Calculated properties

ωB97M-V//r2SCAN+rVV10 gives the etch step (*O)3Si(OH) + HF(g) + HF(g) → (*O)2SiF(OH) + *OH + HF(g) (HF breaking the Si-O back bond, with a second HF as the proton's relay) on a-SiO₂ with 4.1 OH/nm² (initial first coordination shell of one Si: four O neighbors at 1.60, 1.63, 1.64, 1.64 Å, in-plane cell area 1.45 nm²) (remark: not checked against measurements; a better way to the gas may need less; one patch of a glass that a learned potential made; one site of one small amorphous model; the surface is metastable, as it has a lower form) an E_des of the gaseous product of 0.23 eV.